DFT results

| formula | space group | system | theory | remark | result |
|---|---|---|---|---|---|
| Ag2HgSiTe3Se | Cm | - | r2SCAN+rVV10 | - | density 6.42 g/cm³; energy above competing phases 45 meV/atom; cohesive energy 2.91 eV/atom |
| TlUF6 | Fm-3m | (100) surface | the study of adsorption in HSE06 (starting from r2SCAN+rVV10's structures) | - | adsorption energy of CO by HSE06 -0.05 eV |
| θ-TaN | P$\bar{6}$m2 | interstitial Li atom | r²SCAN | - | binding energy of one added Li atom -3.26 eV; voltage for one added Li atom -3.26 V; volume that one added Li atom takes up 5.8 Å³; change of the cell's net moment with one Li atom added 0.00 μB |
| melilite-type Y$_{2}$Be$_{2}$SiO$_{7}$ | - | - | r²SCAN | - | calculated band gap 5.90 eV |
| orthorhombic TiP$_{2}$ | Pnma | - | r²SCAN | - | bulk modulus 137 GPa |
| monoclinic YBi$_{15}$O$_{24}$ | Pm | - | a fit to the RPA's screening (on r2SCAN's bands) | - | inverse range of the screening 1.27 Å⁻¹ |
| tetragonal Ag$_{3}$Cd$_{2}$In$_{3}$Se$_{8}$ | P$\bar{4}$ | - | r2SCAN+rVV10 | - | energy of formation -0.55 eV per atom |
| MgRuSn2 | Cmcm | (010) surface | r²SCAN | on (010), C next to Mg, O to Mg and Sn | barrier to splitting adsorbed CO2 in r2SCAN 1.30 eV; barrier to splitting gaseous CO2 in r2SCAN 0.219 eV; energy of CO2's fragments side by side in r2SCAN -0.55 eV; transition-state energy for splitting CO2 in r2SCAN 0.22 eV |
| cubic Mg$_{3}$CdS$_{4}$ | Pm$\bar{3}$m | - | r2SCAN+rVV10 | - | volume 18.3 Å³ per atom |
| monoclinic K$_{2}$Se$_{2}$O$_{7}$ | C2/c | - | r2SCAN+rVV10 | - | net moment 0.00 μB per atom |
| cubic CoAl$_{2}$ (100) | Fd$\bar{3}$m | no spin | r²SCAN | - | work function 4.40 eV |
| Lu5Pd2Bi | I4/mcm | - | r2SCAN+rVV10 | - | elongation of the equilibrium shape 1; flatness of the equilibrium shape 1.15; share of the equilibrium shape on its main form of face 17 %; mean surface energy of the equilibrium shape 1.33 J/m²; formation energy of a 5 nm particle -0.489 eV per atom; sphericity of the equilibrium shape 0.97 |